Computed values

cubic Cs₂SeCl₆ [Fm-3m] | HSE12s | theoretical band gap 3.52 eV
monoclinic SnZrSe₄ [C2/m], 2D slab, 1L | LDA | theoretical band gap 0.00 eV
V4ZnAlC2 [P-6m2] | r2SCAN | theoretical band gap 0.00 eV
tetragonal TiScGe [P4/nmm] | r2SCAN | theoretical band gap 0.00 eV
Hg2ZnTe3 [Cc], (010) surface, 20.3 Å film | PBEsol | theoretical band gap 0.40 eV
Ni2InTe [Pbcm] | HSE06 | theoretical band gap 0.00 eV
tetragonal ordered Sr₁.₅Ca₀.₅Zn [P4/mmm], (1 1 0)-oriented surface, t_film = 10.9 Å | HSE06 | theoretical band gap 0.00 eV
orthorhombic PtGe₂ [Pnnm], (1 1 0)-oriented surface, t_film = 12.7 Å | HSEsol | theoretical band gap 0.00 eV [measured: bulk PtGe2 (Pnnm): band gap 0 eV (metallic, no gap)]
Ca3ZnAl3Sn2 [P-62m], (10-10) surface, 12.6 Å film | SCAN+rVV10 | theoretical band gap 0.00 eV
MgIr2Zn6 [R-3m] | HSE12s | theoretical band gap 0.00 eV
cubic ZnCu₂O₄ [Fd-3m] | HSE06 | theoretical band gap 1.47 eV
CuAg3Cd2Ge2Se4Te4 [P1] | r2SCAN | theoretical band gap 0.18 eV
monoclinic Fe₅C₂ [C2/c], (0 0 1)-oriented surface, t_film = 4.9 Å | HSE06 | theoretical band gap 0.00 eV
hexagonal CuNiSrSi [P-6m2] | HISS | theoretical band gap 0.00 eV
Bi3AsSe3 [P21/m], (010) surface, 10.5 Å film | HSE12s | theoretical band gap 0.42 eV
orthorhombic FeCa₃N₃ [Cmcm], (0 0 1)-oriented surface, t_film = 12.4 Å | r2SCAN (remark: doubtful: the gap is so narrow that the bands may be crossed or inverted) | theoretical band gap 0.12 eV